compound  system  functional  remark  dopant solution energy (rocksalt SrO consumed, monoclinic HfO2 formed) [eV per Sr]
free-standing Hf0.5Zr0.5O2 slab (parent phase: polar orthorhombic Pca21, orientation: (111), cation layers: 6)  polar axis c, Hf and Zr in alternate planes, with 1 × (OH⁻ added on the positive face and H⁺ added on the negative face), doped with 1 Sr for Hf and 1 O vacancy per 45 Å² cell, dopants in the middle layers  r²SCAN on r²SCAN+rVV10 geometries  not checked against measurements; the doped film is only metastable; includes a rearrangement of a face  1.019